* amorphous HfO2 with 6.7 OH per nm², reaction O-H* + HfCp(OMe)3 → O-Hf(OMe)3* + CpH (HfCp(OMe)3 = (cyclopentadienyl)trimethoxohafnium) at a full inhibitor layer of bis(dimethylamino)dimethylsilane (bound by SiMe2(NMe2)2 + H* → SiC4H12N* + C2H7N; 1.7 per nm²), 1.19 nm² cell, gas at 10 Pa: transition-state theory on ωB97M-V//r2SCAN+rVV10 (remark: not checked against measurements; one patch of a glass that a learned potential made; with estimated vibrations) log10(k/s⁻¹) from the adsorbed state at 250 °C -2.2
* Si0.5Ge0.5(100)-(2×1) slab with one Cl adsorbed on each atom of the surface dimers, reaction SiH4 → SiH3* + H* (opening one of the surface's Si-Ge bonds), 1.22 nm² cell: rev-vdW-DF2//r2SCAN+rVV10 (remark: r2SCAN+rVV10 missed its lab check on barriers; one random arrangement of the alloy) reaction barrier from the adsorbed state 1.80 eV, transition-state energy relative to the separated reactants 1.67 eV
* interstitially dissolved H at the (103)[010] symmetric tilt boundary in C11b WSi2, one solute atom per 1.00 nm²: r²SCAN (remark: not checked against measurements) change in Griffith work of interfacial separation per solute atom (Rice-Wang, negative if embrittling), solute at the energetically preferred site on either fracture surface -1.68 eV, work of separation with solute minus that without, per area (solute at the most stable site of either fracture surface) -0.27 J m⁻², surface segregation energy from an interstitial site in bulk WSi2, solute at its most stable site on either fracture surface (negative if bound) -1.81 eV
* hydroxylated α-Al2O3(0001) surface with 15.3 bridging OH groups per nm², Si atom (bonded to 2 F, and to O of the surface) of intact adsorbed SiF2, coverage 0.73 per nm²: PBEsol ΔSCF on r2SCAN+rVV10 geometries (remark: its lab check passed, but had no case like this) Si 2p3/2 XPS peak position on a binding-energy scale zeroed at the adsorbate-free surface's vacuum level and calibrated with one measured line 106.15 eV
* cleavage of hydrogen from surface-bound CH3O, with HCHO and H both staying adsorbed, on TaSi2(10-12) terminated by silicon: harmonic transition-state theory on r2SCAN+rVV10//rev-vdW-DF2 (remark: the same calculation in rev-vdW-DF2 missed its lab check on barriers; the surface itself rearranges) log10 of the reverse rate constant in s⁻¹ at 300 °C, per site at unit coverages 1.0
* clean copper (111) surface, reaction [C5HF6O2]* + HfCl4 → Cl* + [C5HF6O2]HfCl3* at a full inhibitor layer of hexafluoroacetylacetone (enol) (bound by Hhfac → C5HO2F6* + ½ H2; 2.7 per nm²), 1.48 nm² cell: rev-vdW-DF2//r2SCAN+rVV10 (remark: not checked against measurements; a product has no bond to the surface, and might desorb) reaction energy from the separated reactants to the adsorbed products -1.42 eV
* adsorbate-free Mo(110), F atom (bonded to 3 Mo of the surface; one of 3 alike) of reacted ClF3 (split into Cl (on Mo) and 3 × F (on Mo)), coverage 0.89 per nm²: RPBE ΔSCF on r2SCAN+rVV10 geometries (remark: not checked against measurements; other products may be lower) F 1s core-electron binding energy (CEBE) shift, with the work function of the surface without adsorbate added, vs. the mean CEBE of the inequivalent F atoms attached to Cl in an isolated ClF3 molecule -3.96 eV
* gas-phase reaction Hf(NHMe)(OMe)3 → HfH(OMe)3 + HN=CH2: ωB97M(2)//PBE0-D3(BJ) (remark: not checked against measurements; the saddle lies below the separated products) enthalpy of activation, ΔH‡, at T = 298 K for one step 178.0 kJ/mol